Simulation summary

1. TiSb2 (space group I4/mcm): r2SCAN meta-GGA ρλ figure of merit along the worst transport axis 83.1 ×10⁻¹⁶ Ω m²
2. TlAuThTe3 (space group Cmcm): r²SCAN+rVV10 CBM effective mass 0.89 mₑ